First-principles data

an O vacancy with added N near the interface of amorphous Al2O3 on amorphous InGa3Zn2O8, 5.2 Å into the amorphous Al2O3 from interface 1 / HSE06 hybrid DFT (remark: one site in one model; shallow levels aren't counted) / stable charge state at the a-InGa3Zn2O8 VBM 3 e / thermodynamically stable charge state for E_F at the a-InGa3Zn2O8 CBM -1 e
V_O + N near the interface of a-HfO2 on a-InGa3Zn2O8, in the amorphous HfO2, 2.0 Å away from interface 1 / TASK (remark: one site in one model; shallow levels aren't counted; includes a wider rearrangement of the stack) / stable charge state at the a-InGa3Zn2O8 VBM 4 e / thermodynamically stable charge state for E_F at the a-InGa3Zn2O8 CBM -1 e